| Crystal | Space group | System | Method | Remark | Result |
|---|---|---|---|---|---|
| ordered In₀.₂₅Al₀.₇₅As | #215 | As antisite on the Al site, under the most favorable growth conditions for the defect | r2SCAN with HSE06 band edges | - | energy of defect formation with the Fermi level at the gap centre 1.47 eV |
| intermetallic Mg₂Ni₃Rh(0001) surface | #166 | top layer a half layer of Mg, then 3 Ni | r2SCAN | - | E_vac − EF 3.8 eV |
| yttrium hafnium nitride (Y₂Hf₂N₃) | #12 | (100) surface, top layer a half layer of Y, then Hf | r2SCAN | - | E_vac − EF 3.9 eV |
| bismuth indium sulfide (BiInS₃) | #62 | Pb at the Bi position, under the most favorable growth conditions for the defect | r2SCAN+rVV10 with HSE06 band edges | further charges may be stable | energy of formation for net charge +1 with the electron chemical potential at the VBM 0.73 eV; energy of formation for net charge -1 with the electron chemical potential at the VBM 1.50 eV |
| rutile SnO₂ | - | B at the Sn position | HSE06 | - | ZPL (e⁻ capture at q = 0) 1.40 eV; dFC (electron capture, initial charge state 0) 1.18 eV; mean phonon energy ħω for electron capture at q = 0 61 meV; lower-bound estimate of the Huang–Rhys parameter S for electron trapping in charge state 0 19.2; classical ΔEb for nonradiative electron capture at charge 0 0.01 eV |
| intermetallic Dy₄MgRh(100) surface | #216 | top layer 2 Rh, then 2 Dy and, on the other side, top layer 2 Mg, then Dy | r2SCAN | - | average surface energy of the two slab faces 1.16 J/m2; mean direction-averaged surface stress (tensile positive) 0.4 N/m |
| Bi2Al4O9 | Pbam | N on O's site, site 4g at 0.14 0.07 0 | r2SCAN with HSE06 band edges | further charges may be stable | emission linewidth at 300 K for electron capture by the 0 charge state 0.64 eV |
| SnS2 | R-3m | - | r2SCAN+rVV10 | - | monolayer EA 5.17 eV; monolayer thickness t (top to bottom atomic plane) 2.93 Å; monolayer strain on release from the crystal -0.2 %; interlayer d-spacing of the bulk 5.97 Å; nearest atom-pair distance across the interlayer gap 3.69 Å |
| barium niobium oxide (Ba₅Nb₄O₁₅) | #164 | (011̄1) surface, top layer O, then Ba, from the bulk band edges | HSE06 | - | CBM depth below vacuum 0.3 eV |
| orthorhombic perovskite CoYO₃ | - | native Co interstitial | r2SCAN with HSE06 band edges | further charges may be stable | ZPL for capture of a valence-band hole (initial charge state +1) 2.19 eV; relaxation energy for hole capture in charge state +1 0.39 eV; average phonon energy for hole capture in charge state +1 57 meV; lower bound to the Huang-Rhys S factor for hole capture at a centre in charge state +1 6.8; classical hole capture barrier from the configuration coordinate diagram (initial charge +1) 2.08 eV; vertical emission energy for radiative hole capture by the +1 state 1.80 eV |
| intermetallic Y₆Co₂Zn(100) surface | #71 | top layer Y, then Y and Y₂Co₂Zn | r2SCAN | - | sphere-integrated magnetisation of the outermost cobalt atoms 0.93 μ_B |
| magnesium cadmium sulfide (Mg₅CdS₆) | #12 | Mg-site vacancy, 4g site at (0, 0.33, 0) | r2SCAN with HSE06 band edges | further charges may be stable | (+4/+2) charge transition level above the VBM 0.11 eV; (+4/+2) charge transition level below the CBM 2.96 eV; (+2/-2) charge transition level above the VBM 0.65 eV; (+2/-2) charge transition level below the CBM 2.41 eV |